Calculated properties

According to RPBE ΔSCF on r²SCAN+rVV10 geometries, a Si atom (bonded to N and 3 C) of intact adsorbed SiMe3(NH2) on clean Cu(111) surface (surface coverage 1.14 nm⁻²) (remark: not checked against measurements; the hole is probably overscreened in this small cell) has a core-level Si 2p3/2 binding-energy shift (relative to Si bonded to N and 3 C in gaseous SiMe3(NH2), after adding the adsorbate-free surface's work function) of -0.18 eV. At the r2SCAN meta-GGA level, a near-interface Ge vacancy in GeO2/Ge(001) (7.9 Å on the Ge side of interface 1, site bonded to 4 Ge atoms) (remark: one site in one model; shallow levels aren't counted) shows an equilibrium trap charge state with EF at Ev of Ge of -1 e and a q(EF = EC), Ge of -2 e. According to r²SCAN ΔSCF on r²SCAN+rVV10 geometries, a surface Ta atom (bonded to 5 N, and to F of the adsorbate; 0.6 Å below the adsorbate-free surface's top heavy atom; one of 3 alike) beside intact adsorbed WF6 on clean c-TaN(100) with a distorted structure (surface coverage 0.65 nm⁻²) (remark: its lab check passed, but had no case like this; the thin slab distorts; the surface is metastable, as it has a lower form; a lower magnetic state wasn't used; the slab is probably too thin, so it may be 0.4 eV off; a bond of the surface opens) has a Ta 4f7/2 BE shift from the substrate signal of 0.11 eV, a Ta 4f7/2 initial-state shift vs. the substrate line of -0.03 eV and a ΔBE_final(Ta 4f7/2) vs. substrate peak of 0.14 eV. At the LAK ΔSCF on r²SCAN geometries level, an O atom (neighbours Ga at 1.85 Å (which has 4 O), Zn at 1.93 Å (4 O), In at 2.12 Å (4 O); 2.63 Å from the defect) at an O vacancy (charge +2; the missing O was bonded to 2 Ga; nearest metals Ga at 1.6 Å, Ga at 2.7 Å, Zn at 2.8 Å, Ga at 3.1 Å and In at 3.5 Å) in amorphous In-Ga-Zn oxide (In:Ga:Zn = 1:3:2) (remark: not checked against measurements; a learned potential made the glass; includes a lasting rearrangement of the glass; without the cell's charged background, about 0.2 eV higher per unit of positive charge) shows a ΔBE(O 1s) relative to the O mean in the defect-free film of 0.06 eV. At the r²SCAN+rVV10 level, the reaction O-H* + O-Ti(NMe2)3* → (O)2Ti(NMe2)2* + HNMe2 (later ligand exchange; following O-H* + Ti(NMe2)4 → O-Ti(NMe2)3* + HNMe2; the grafted Ti is bonded to one O and one OH of the surface) on hydroxylated hexagonal La2O3(0001) surface with 10.0 OH/nm² (surface cell area 1.20 nm²) (remark: not checked against measurements; other bonds change too) shows a reaction energy to the separated products of 0.06 eV. At the CCSD(T)//ωB97X-D3(BJ) level, gaseous AcOtBu (name: tert-butyl acetate) shows an ionization energy without geometry relaxation of 10.07 eV and an adiabatic ionization energy of 9.68 eV. At the rev-vdW-DF2 level, the band of the bend of OH bonded to two Hf (the 3rd highest in wavenumber of 3 such; one mode per cell) at the reacting site before the step O-H* + O-HfCl3* → (O)2HfCl2* + HCl (earlier: HfCl4 binds at O-H and loses Cl as HCl) on hydroxylated monoclinic HfO2(-111), with 2.3 terminal OH and 2.3 bridging OH per nm² (1.3 nm² cell) (remark: not checked against measurements) shows an infrared intensity per cell for polarization perpendicular to the surface of 64 km/mol. At the DFT (PBEsol) level, S randomly substituted for Al in Al [Fm-3m, no. 225] (defect-to-lattice-site ratio 5.8:100) (remark: many defects may have changed form on relaxing) shows an RMS atomic displacement from lattice sites of 0.25 Å and a maximum principal strain relative to the perfect crystal at equal volume, in any cell, ±2 percentage points of 1.2 %. At the r2SCAN meta-GGA level, WSi2 [I4/mmm] (C11b structure, in tension along [111], other stresses relaxed) shows a minimum phonon frequency over q-points commensurate with a small supercell at a tensile strain of 10% (excluding acoustic modes at Γ, imaginary given as negative) of 1.61 THz. At the r²SCAN+rVV10 level, the SnS-type GeS monolayer (at +1% biaxial strain, in a form that is relaxed from a start with the two planes slid opposite ways, and the metals close together between the chalcogens, on the polar form's lattice) (remark: not checked against measurements) shows an E − E_polar of 45.23 meV per 4-atom cell. According to PBEsol (partly with r²SCAN force constants) + T-matrix and Boltzmann transport, vanadium replacing Mg in MgO (1 × 10^20 defects per cm^3, each with charge +1 and 2 unpaired electrons, no phonon scattering by free carriers) (remark: the same calculation in r2SCAN missed its lab check on dopants that give free carriers; the defect's scattering is probably a little low; leaves out scattering by the defect's spin or reorientation; sensitive to a small gap between the defect's levels) has a phonon thermal conductivity at 200 K of 72.7 W/(m·K), a phonon thermal conductivity at 400 K of 35.2 W/(m·K) and a phonon thermal conductivity at 600 K of 22.5 W/(m·K). At the RPBE-D3//r²SCAN+rVV10 level, MoO2Cl2 on unpassivated Ge(111) (2×2) with adatoms and rest atoms (intact molecule, surface coverage 0.60 nm^-2) (remark: the same calculation in r2SCAN+rVV10 missed its lab check; partly dissociated, with a bond stretched by over 18%; a bond of the surface opens) shows an adsorption energy E_ads (negative = exothermic) of -0.90 eV.